Task: estimate the RPBE result for Al-for-Ru substitution at the Σ9 (221)[1-10] STGB of CsCl-type RuAl (one antisite atom per 0.80 nm²) (remark: not checked against measurements).
Answer: Rice-Wang strengthening energy per antisite atom (positive = strengthening, negative = embrittling), antisite atom at its most stable site on either fracture surface -0.99 eV

Q: What does RPBE give for Al substituting for Ni at the coincidence interface of NiAl(110) with Si-terminated 3C-SiC(111) (one antisite atom per 1.16 nm², matched at 10:14 surface cells, rotated by 10.9°, SiC strained by 1.4% and -0.6%) (remark: the same calculation in r2SCAN missed its lab check; an idealized interface, with no sites tried inside the SiC; a lower, rearranged form isn't counted; a lower, rearranged form on a fracture surface isn't counted; includes a transfer of charge that parted faces wouldn't have)?
A: The Rice–Wang ΔW_sep per antisite atom (SiC fracture surface, < 0 embrittling) is -0.51 eV.

Q: What does RPBE give for W substituting for Si at the coincidence interface of tetragonal WSi2(110) with Ta-terminated WC-type TaN(0001) (one antisite atom per 0.71 nm², matched at 4:9 surface cells, rotated by 0.2°, TaN strained by 3.1% and 2.3%) (remark: the same calculation in r2SCAN missed its lab check; an idealized interface, with no sites tried inside the TaN; the conductor would break within itself first)?
A: The Rice–Wang ΔW_sep per antisite atom (WSi2 fracture surface, < 0 embrittling) is -0.31 eV.

Task: estimate the RPBE result for molybdenum substituted for silicon at the (114)[1-10] symmetrical tilt grain boundary in C11b-structured MoSi2 (one antisite atom per 0.81 nm²) (remark: not checked against measurements; the fracture surfaces are metastable).
Answer: Rice-Wang strengthening energy per antisite atom (positive = strengthening, negative = embrittling), antisite atom at its most stable site on either fracture surface 0.61 eV

Task: estimate the DFT-PBEsol result for Si substituting for Co at the coincidence interface of B20 CoSi(001) with TiN(001) (4:9 surface-cell coincidence at 0° rotation, TiN strained by -2.4% and -2.4%, one antisite atom per 0.77 nm²) (remark: the same calculation in r2SCAN missed its lab check; an idealized interface, with no sites tried inside the TiN; the interface was relaxed in a higher electronic state).
Answer: Rice–Wang ΔW_sep per antisite atom (TiN fracture surface, < 0 embrittling) 0.84 eV

Q: What does DFT-PBEsol give for Si substituting for Co at the coincidence interface of Si-terminated CoSi2(111) with bcc Ta(110) (one antisite atom per 1.22 nm², matched at 5:8 surface cells, rotated by 24.7°, Ta strained by 0.5% and -1.5%) (remark: the same calculation in r2SCAN missed its lab check; an idealized interface, with no sites tried inside the Ta; the conductor would break within itself first)?
A: The Rice–Wang ΔW_sep per antisite atom (CoSi2 fracture surface, < 0 embrittling) is -1.19 eV.

Q: What does DFT-PBEsol give for Si substituting for Ni at the coincidence interface of Pnma NiSi(010) with Ta-terminated WC-type TaN(0001) (5:19 surface-cell coincidence at 7.4° rotation, TaN strained by 3.5% and -3%, one antisite atom per 1.42 nm²) (remark: the same calculation in r2SCAN missed its lab check; an idealized interface, with no sites tried inside the TaN; a lower, rearranged form on a fracture surface isn't counted; the conductor would break within itself first)?
A: The Rice–Wang ΔW_sep per antisite atom (TaN fracture surface, < 0 embrittling) is 0.22 eV.

Q: What does DFT-PBEsol give for Al substituting for Cu at the coincidence interface of Al-terminated θ-CuAl2(001) with Ti(0001) (one antisite atom per 1.08 nm², matched at 3:15 surface cells, rotated by 15°, Ti strained by 0.1% and -3.6%) (remark: the same calculation in r2SCAN missed its lab check; an idealized interface, with no sites tried inside the Ti; the partner has distorted; the interface was relaxed in a higher electronic state; the conductor would break within itself first)?
A: The change in work of separation per antisite atom after Rice and Wang, antisite on the Ti fracture surface, negative if embrittling is 0.76 eV.

Q: What does rev-vdW-DF2 give for Co substituting for Si at the coincidence interface of Si-terminated CoSi2(111) with two sheets of graphene (antisite coverage 1 atom per 1.10 nm², 3 surface cells matched to 7, twisted by 10.9°, graphene lattice strained 0.1% and 0.1%) (remark: the same calculation in r2SCAN missed its lab check; an idealized interface, with no sites tried inside the graphene)?
A: The Rice–Wang ΔW_sep per antisite atom (CoSi2 fracture surface, < 0 embrittling) is -0.05 eV.

Q: What does DFT-r2SCAN give for Ni_Si at the (101) twin boundary of MnP-type NiSi (one antisite atom per 1.01 nm²) (remark: not checked against measurements; the fracture surfaces are metastable)?
A: The Rice-Wang strengthening energy per antisite atom (positive = strengthening, negative = embrittling), antisite atom at its most stable site on either fracture surface is -0.56 eV, the change in work of separation normalised per unit area, antisite at its most stable site on either fracture surface is -0.09 J/m2 and the free-surface segregation energy of an antisite atom in NiSi, segregated to its energetically preferred site on either fracture surface (negative if bound) is -0.84 eV.

Task: estimate the RPBE result for substitutional Ni on the Al site at the Σ3 (112)[1-10] symmetric tilt grain boundary of CsCl-type NiAl (one antisite atom per 0.80 nm²) (remark: not checked against measurements).
Answer: Rice-Wang strengthening energy per antisite atom (positive = strengthening, negative = embrittling), antisite atom at its most stable site on either fracture surface 0.34 eV

Task: estimate the DFT-PBEsol result for Al substituting for Ru at the coincidence interface of RuAl(110) with Si-terminated 3C-SiC(111) (one antisite atom per 1.64 nm², matched at 13:20 surface cells, rotated by 16.1°, SiC strained by 0.8% and -1.3%) (remark: the same calculation in r2SCAN missed its lab check; an idealized interface, with no sites tried inside the SiC; includes a transfer of charge that parted faces wouldn't have).
Answer: Rice–Wang ΔW_sep per antisite atom (SiC fracture surface, < 0 embrittling) 0.04 eV